Simulation summary

## Zn₃SnPb₂As₃Sb₃ (Cm, No. 8)
optB88-vdW results
N(E) within ~0.4 eV of EF: 0.131 states/eV per atom